First-principles data

Compound	Case	Method	Remark	W 4f chemical shift relative to the same atom in the absence of the defect [eV]
single-layer WS2 with an amorphous HfO2 overlayer	W atom (bonded to 5 S at 2.37 to 2.40 Å; 2.4 Å from the defect's centre; 3.0 Å into the monolayer WS2 from the other interface) at an S vacancy (charge 0; 1.5 Å into the monolayer WS2 from the interface) in a stack	HSE06 ΔSCF on HSE06+D3(BJ) geometries	atoms' shifts narrowly missed their lab check; one small model of the interface	-0.05